Calculated properties

crystal, space group, method, direct absorption onset at α = 1 μm⁻¹ [eV], theoretical absorption edge offset above E_g [eV], direct absorption onset at α = 10 μm⁻¹ [eV], optical absorption coefficient for vertical transitions at a wavelength of 589 nm [per μm], theoretical maximum power conversion efficiency of a 0.5 μm thick solar cell from direct absorption [%]
CaAg2PdF6, C2/m, r2SCAN shifted to the HSE06 gap, 3.38, 0.01, 4.00, 0.00, 1.8
LaCu2CmO4, "P-3m1, No. 164", r2SCAN shifted to the HSE06 gap, 3.88, 0.08, 4.20, 0.00, 0.1
BaSrSiSe4, "P21/m, No. 11", r2SCAN+rVV10 shifted to the HSE06 gap, 3.43, 0.26, 4.08, 0.00, 1.3
C7H8Br3N, P21/c, r2SCAN+rVV10 shifted to the HSE06 gap, 3.45, 0.06, 3.54, 0.00, 1.5
NaBiH2F8, "P-1, No. 2", r2SCAN+rVV10 shifted to the HSE06 gap, 5.17, 0.05, 5.59, 0.00, 0.0
Rb2TlCaBr5, "P4/mmm, No. 123", r2SCAN+rVV10 shifted to the HSE06 gap, 4.22, 0.02, 4.64, 0.00, 0.0
C13H12HgN8, P-1, r2SCAN+rVV10 shifted to the HSE06 gap, 2.83, 0.04, 3.30, 0.00, 6.4
ordered Cs0.25Rb0.75Cl, "Cmmm, No. 65", r2SCAN+rVV10 shifted to the HSE06 gap, 6.30, 0.04, 7.08, 0.00, 0.0